Simulation summary

compound & space group & case & functional & remark & change in work of separation per P solute atom vs. the undoped crystal, without surface relaxation [eV] & ideal cleavage strength (rigid separation, estimated at the opening where the r2SCAN stress peaks) [GPa] & relative change in peak traction compared with the pure crystal, estimated at the r2SCAN peak opening [%] \\
\hline
GaN & P6₃mc & cleavage fracture on a (101̄0) plane decorated with P_N substitutional defects, wurtzite-type, 1 P per 4 planar primitive cells (1.51 at./nm²), electrically neutral cell, fracture through the 1.84 Å gap between atomic planes, Ga and N in the outermost layer of each face & r2SCAN+rVV10 on r2SCAN geometries & not checked against measurements & -1.22 & 36.5 & -5.4 \\